Calculated properties

With DFT-r2SCAN, we obtain for W at the Σ11 (332)[1-10] symmetric tilt grain boundary in fcc Cu (one solute atom per 1.20 nm²) (remark: this method missed its lab check) a segregation energy from a substitutional site in bulk Cu (negative if bound) (most stable site) of -0.21 eV. With RPBE, we obtain for Bi at the Cu(111)/Ta-terminated rock-salt TaN(111) coincidence interface (one solute atom per 0.72 nm², matched at 13:9 surface cells, rotated by 13.9°, TaN strained by -2.3% and -2.3%) (remark: not checked against measurements; an idealized interface, with no sites tried inside the TaN; the partner has distorted) a segregation energy from a substitutional site in bulk Cu (negative if bound) (most stable site) of -0.56 eV. With DFT-r2SCAN, we obtain for Sn at the coincidence interface of Cu(001) with TiN(001) (substituting on the most open Cu site, one solute atom per 0.83 nm², matched at 13:9 surface cells, rotated by 33.7°, TiN strained by 1.5% and 1.5%) (remark: not checked against measurements; an idealized interface, with no sites tried inside the TiN) a segregation energy from a substitutional site in bulk Cu (negative if bound) of -0.80 eV. Calculations on Re at the coincidence interface of Cu(111) with bcc Ta(110) (one solute atom per 0.78 nm², matched at 14:10 surface cells, rotated by 10.2°, Ta strained by 3.1% and -2.7%) with RPBE (remark: not checked against measurements; an idealized interface, with no sites tried inside the Ta) yield a segregation energy from a substitutional site in bulk Cu (negative if bound) (most stable site) of -1.43 eV. Calculations on Zr impurity at the coincidence interface of (111)-oriented Cu and (0001)-oriented Ti (substituting on the most compressed Cu site, one solute atom per 0.66 nm², matched at 4:3 surface cells, rotated by 30°, Ti strained by -0.6% and -0.6%) with DFT-r2SCAN (remark: not checked against measurements; an idealized interface, with no sites tried inside the Ti) yield a segregation energy from a substitutional site in bulk Cu (negative if bound) of -0.04 eV. Calculations on Hf at the coincidence interface of Cu(111) with two sheets of graphene (one solute atom per 0.66 nm², matched at 12:13 surface cells, rotated by 16.1°, graphene strained by -1.5% and -1.5%) with r2SCAN+rVV10 (remark: not checked against measurements; an idealized interface, with no sites tried inside the graphene) yield a segregation energy from a substitutional site in bulk Cu (negative if bound) (most stable site) of -0.67 eV. With DFT-r2SCAN, we obtain for Y at the coincidence interface of Cu(111) with β-Si3N4(0001) (substituting on the most compressed Cu site, one solute atom per 0.50 nm², matched at 9:1 surface cells, rotated by 0°, Si3N4 strained by -0.3% and -0.3%) (remark: not checked against measurements; an idealized interface, with no sites tried inside the Si3N4) a segregation energy from a substitutional site in bulk Cu (negative if bound) of 0.47 eV. With RPBE+D4, we obtain for Ru at the coincidence interface of Cu(111) with two sheets of 2H-MoS2 (one solute atom per 1.04 nm², matched at 19:12 surface cells, rotated by 6.6°, MoS2 strained by -0.2% and -0.2%) (remark: not checked against measurements; an idealized interface, with no sites tried inside the MoS2) a segregation energy from a substitutional site in bulk Cu (negative if bound) (most stable site) of -0.73 eV.